LiBaOH (P4/nmm, tetragonal), neutral vacant Ba site, 32-atom cell, from the pure elements by r²SCAN+D3(BJ) => defect formation energy 7.67 eV
MoPt5Cu4 (P4/mmm, tetragonal) by PET-OMAD-S (machine-learned potential) => bulk modulus 211 GPa
Ta2RuSi2 (C2/m, monoclinic), W replacing Ta (10-fold site), 1 in 12 by GAM => density of states within about 0.4 eV of the Fermi level 0.460 states/eV per atom
VNiP (P-62m), O substituting for P (3-fold site), 1 in 9 by LDA (remark: doubtful: it includes the strain energy of another functional's geometry) => substitution energy 1.32 eV
La3Pd5Si (C2/m, monoclinic), Ni replacing Pd (12-fold site), 1 in 20 by r2SCAN => density of states within about 0.4 eV of the Fermi level 0.495 states/eV per atom
Sr3CaGe2S8 (C2, monoclinic) by PBEsol => mean electron mass 0.58 m_e
MgLuNO (P4/mmm) by PBEsol => calculated band gap 0.74 eV
Sr3PtAl2InSn2 (Amm2, orthorhombic) by LDA (remark: doubtful: it includes the strain energy of another functional's geometry) => energy of mixing from Sr3PtIn3Sn2 and Sr3PtAl3Sn2 in the P-62m structure -1.573 meV/atom